Simulation summary

compound & symmetry & method & volume [Å3/atom] \\
\hline
Ti$_2$WZn & Fm$\bar{3}$m, #225 & r2SCAN & 15.5 \\
KVBr$_4$ & P$\bar{1}$, #2 & r2SCAN+U+rVV10 & 29.9 \\
Tl$_2$HfI$_4$Br$_2$ & C2/m, #12 & r2SCAN+rVV10 & 36.4 \\
GaNb2S4 & Imm2 & r2SCAN & 20.8 \\
LiPmSe$_2$ & R$\bar{3}$m, #166 & r2SCAN & 24.6 \\
BaCuO2Br & Cmcm & r2SCAN & 21.9 \\
Tl$_2$SnGeI$_6$ & P4mm, #99 & r2SCAN+rVV10 & 43.9 \\
HfTi$_2$AlN & Cmcm, #63 & r2SCAN & 14.8 \\
YPd$_4$CuSn$_2$ & R$\bar{3}$m, #166 & r2SCAN & 17.6 \\
SrPt$_2$Sb$_2$ & C2/m, #12 & r2SCAN & 24.1 \\
Fe6AlSi5 & Immm & r2SCAN & 10.3 \\
Ni9Pt2Ge & P4/mmm & r2SCAN & 11.6 \\